Task: estimate the r2SCAN meta-GGA result for a substitutional Pd dopant (11-fold site) in titanium (space group P6/mmm, no. 191) (1 of 36 replaced).
Answer: density of states within about 0.4 eV of the Fermi level 1.090 states/eV per atom